Computed values

clean Ru(0001), reaction PC4H11O3* + PC4H10O3* → P2C8H19O5* + H2O* at a full inhibitor layer of butylphosphonic acid (bound by BuPO3H2 → PC4H10O3* + ½ H2; 5.7 per nm²), surface cell area 1.57 nm² by transition-state theory on optB88-vdW//r²SCAN+rVV10 (remark: r2SCAN+rVV10 missed its lab check on layers' densities and losses; a lower path may exist; other bonds change too; the products may lie far above their lowest places; with estimated vibrations) -> log10 of the reverse rate constant in s⁻¹ (250 °C) 6.8
bare W(110), reaction Hf(MeCp)2Me2 → C14H19Hf* + H* (by C-H scission; Hf(MeCp)2Me2 = dimethylbis(methylcyclopentadienyl)hafnium) at a full inhibitor layer of acetylacetone (enol) (bound by Hacac → C5H7O2* + ½ H2; 2.7 per nm²), 1.48 nm² cell, gas at 10 Pa by transition-state theory on r²SCAN+rVV10 (remark: not checked against measurements; a product has no bond to the surface, and might desorb; with estimated vibrations) -> log10 of the reverse rate constant in s⁻¹ (250 °C) 2.1
clean Cu(100), reaction HfCl4 → HfCl3* + Cl* at a full inhibitor layer of (dimethylamino)trimethylsilane (bound by SiMe3(NMe2) → SiC5H14N* + ½ H2; 2.0 per nm²), cell footprint 1.01 nm², gas pressure set to 10 Pa by transition-state theory on optB88-vdW//r²SCAN+rVV10 (remark: not checked against measurements; from a constrained structure, not a true saddle; the inhibitors move aside, over an unknown barrier; the top may be a constrained point on the way into the layer; with estimated vibrations) -> log10 of the reverse rate constant in s⁻¹ (250 °C) 2.9, log10 of the forward rate per site in s⁻¹, ignoring the reverse reaction (250 °C) -1.7
bare TiN(100) surface, reaction TiCl4 → TiCl3* + Cl* at a full inhibitor layer of acetylacetone (enol) (bound by Hacac → C5H7O2* + ½ H2; 3.4 per nm²), less one molecule per cell,, cell footprint 1.78 nm², gas pressure set to 10 Pa by transition-state theory on r²SCAN+rVV10 (remark: not checked against measurements; from a constrained structure, not a true saddle; the rate leaves out the wait in a deeper state, so may be far too fast; the top may be a constrained point on the way into the layer; with estimated vibrations) -> log10 of the reverse rate constant in s⁻¹ (250 °C) -10.2